First-principles data

eighth transition state in the aqueous cleavage of the Si-N bond of Si(NH2)3-N(SiH3)2 (a cluster model of silicon nitride) by HF with H3PO4, 3 further explicit waters, etchant at 1 mol/L, its parts already together, associative path; at this point: Si-F forms; B3LYP-D4/C-PCM; Si(central)–N(leaving) bond length: 1.741 Å; imag. freq. (abs. value): 110 cm-1; bond-forming Si–F distance: 2.619 Å; angle between the incoming and leaving groups at the reaction center: 168 °